Simulation summary

* Ba2Ni3 (P-3m1): r2SCAN degree of current spin polarization (negative when minority-spin dominated) 0.0 %, ωp,min over all directions 1.98 eV, highest Drude plasma frequency along any direction 2.99 eV, ρ × λ 25.1 10⁻¹⁶ Ω m², best-axis ρλ product 20.6 10⁻¹⁶ Ω m², product of bulk resistivity and mean free path along the least favourable axis 45.1 10⁻¹⁶ Ω m²
* zinc indium telluride (I-42m): r2SCAN+rVV10 with independent particles and r2SCAN+rVV10's gap, where absorption reaches 1 per μm absorption onset (α = 1 μm⁻¹) 1.23 eV
* K3LuSi2O6(OH)2 (P-1): r2SCAN, quasi-harmonic to first order average linear CTE at 300 K (r2SCAN) 14.8 ppm/K, r²SCAN mean coefficient of linear thermal expansion (CLTE) between 300 and 1000 K 16.0 ppm/K, thermodynamic Gruneisen parameter γth at T = 300 K from the r2SCAN meta-GGA 1.21, thermal pressure coefficient αK_T at 300 K calculated with r²SCAN 2.60 MPa/K
* fluorite-type lead fluoride: r2SCAN calculated hydrostatic band-gap deformation potential (∂Eg/∂ ln V) 0.37 eV, dE_g/dP -4.8 meV per GPa, calculated derivative of the smallest direct bandgap with respect to ln V 0.25 eV